First-principles data

Task: estimate the r2SCAN result for monoclinic Al₂AgNaS₂Te₂ (space group C2) (remark: doubtful: the cell and its end members may not have kept one structure).
Answer: enthalpy of mixing ΔH_mix from the I212121 end members AgAlSTe and NaAlSTe 1.103 meV atom⁻¹